Simulation summary

YPd5Sb (P4/mmm) | SevenNet-0 (machine-learned potential) | E$_{form}$ -0.6 eV/atom
ordered PbSi$_{0.25}$Ge$_{0.75}$ (P3m1, #156) | HSE06 | V/N 31 Å³/atom
ZrNbMo (I4mm, #107) | PBEsol | near-Fermi-level density of states (DOS, window half-width ≈ 0.2 eV) 1.208 states/eV per atom | mean Fermi velocity ⟨v$_F$⟩ 3.338 10⁵ m/s | C$_{11}$ 260.8 GPa | C$_{12}$ 125.5 GPa | C$_{13}$ 104.6 GPa | C$_{33}$ 255.2 GPa
W3MoRu2 (P4/mmm) | HSE06 | lowest zone-center optical phonon frequency (negative if imaginary) -102.6 cm-1
ordered In$_{0.5}$Ga$_{0.5}$S$_{0.25}$Se$_{0.75}$ (Pm, #6), biaxially strained by -2% in the (001) plane | HSE06+D3(BJ) | lowest zone-center optical phonon frequency (negative if imaginary) 49.31 cm-1
CaIn$_2$Te$_4$ (I4/m, #87) | r²SCAN | lowest zone-center optical phonon frequency (negative if imaginary) -37.21 cm-1
RaAuSF (P4/nmm) | SCAN | m$_e$* 0.27 mₑ
YAlF6 (Fm-3m), +1.5% biaxial strain in the (001) plane | HSE06 | V/N 16 Å³/atom